Computed values

With HSE12s, we obtain for BeCdSe2 (beryllium cadmium selenide) (#33) a calculated E_gap of 2.91 eV. With r2SCAN+rVV10, we obtain for Nb4GeC2Sb (#187) an electronic density of states near the Fermi level (within about 0.4 eV) of 0.435 states/eV per atom.